- B replacing Si at the (101) twin boundary in C54-phase TiSi2, one solute atom per 0.80 nm², Miller indices for the setting with short a, intermediate b and long c: r²SCAN (remark: not checked against measurements) min E_seg vs. substitutional solute in bulk TiSi2 (E_seg < 0: segregation favored) -0.76 eV
- Cl substituting for Si at the coincidence interface of C54 TiSi2(001) with Ti-terminated TiN(111), 1.38 nm² per solute atom, 7:19 coincidence of surface unit cells, 4.2° in-plane rotation, strain in TiN of -3.1% and -3.6%, a-axis shortest and c-axis longest: GGA-PBEsol (remark: not checked against measurements; an idealized interface, with no sites tried inside the TiN; the host has moments that may be an artifact; the interface was relaxed in a higher electronic state) min E_seg vs. substitutional solute in bulk TiSi2 (E_seg < 0: segregation favored) -1.55 eV
- B substituting for Si at the coincidence interface of C54 TiSi2(001) with two sheets of graphene, substituting for Si 2.4 Å from the interface plane, one solute atom per 0.59 nm², matched at 1:4 surface cells, rotated by 0.1°, graphene strained by -2.8% and -3.4%, with a the shortest axis and c the longest: r2SCAN+rVV10 (remark: not checked against measurements; an idealized interface, with no sites tried inside the graphene; the solute relaxes over 1 Å off that site) segregation energy relative to a substitutional site in bulk TiSi2 (negative = favorable segregation) -0.94 eV
- Si substituting for Ti at the coincidence interface of C54 TiSi2(001) with Si-terminated 3C-SiC(111), substituting on the most open Ti site, one antisite atom per 0.59 nm², matched at 3:7 surface cells, rotated by 10.7°, SiC strained by 1.6% and 1%, with a the shortest axis and c the longest: r²SCAN (remark: not checked against measurements; an idealized interface, with no sites tried inside the SiC) segregation energy relative to a substitutional site in bulk TiSi2 (negative = favorable segregation) -0.50 eV